With RPBE on r²SCAN geometries, we obtain for interstitial oxygen at a coherent (111) twin boundary in Rh [No. 225] (remark: not checked against measurements) a segregation energy (on the lowest site in the fault, negative if bound) of 0.007 eV. Calculations on Sn substituting for Ru at the unstable stacking fault for 1/3[1-100] slip on (0001) in Ru [No. 194] with r2SCAN (remark: not checked against measurements; the reference site may not be converged) yield a segregation energy (on the site nearest the fault plane, negative if bound) of -0.815 eV and a change in the fault energy per 1% of sites (estimated for a dilute random solution) of -34.7 mJ/m². Calculations on Y solute atom at an Al lattice site near the I1 SF on (0001) of Al1 N1 [No. 186] (charge 0) with HSE06 on r²SCAN geometries (remark: not checked against measurements) yield a segregation energy (on the site nearest the fault plane, negative if bound) of -0.087 eV. Calculations on Nb on Sc's site at the superlattice intrinsic stacking fault on (111) in Al3Sc [Pm-3m] (with a shift of 1/3[-1-12]) with r2SCAN (remark: not checked against measurements; the reference site may not be converged) yield a segregation energy (on the site nearest the fault plane, negative if bound) of 0.048 eV, a segregation energy (on the lowest site near the fault, negative if bound) of -0.046 eV and a change in the fault energy per 1% of sites (estimated for a dilute random solution) of 1.9 mJ/m².